Compound & Case & Method & Remark & Result \\
\hline
amorphous Al2O3 surface with an OH density of 7.2 nm⁻² & reaction O-H* + MoO2Cl2 → O-MoO2Cl* + HCl at a full inhibitor layer of 1-octanethiol (bound by OctSH + OH* → C8H17S* + H2O; 4.5 per nm²), slab cell with a surface area of 1.11 nm² & r2SCAN+rVV10 & not checked against measurements; one patch of a glass that a learned potential made; the separated products may be too high; the slab has a lower form & reaction energy (from the separated reactants to the separated products) 0.80 eV \\
polar orthorhombic (Pca21) ZrO2 with Ca on 3.12% of the cation sites, compensating vacancies on 1.56% of the O sites and uncompensated vacancies on 1.56% of the O sites & stress-free, one quasi-random Zr31CaO62 cell, lowest unconstrained path found for polarization reversal in 32 formula units & DFT-PBEsol & not checked against measurements; a path that begins at a vacancy wasn't tried & switching barrier 29.8 meV per formula unit \\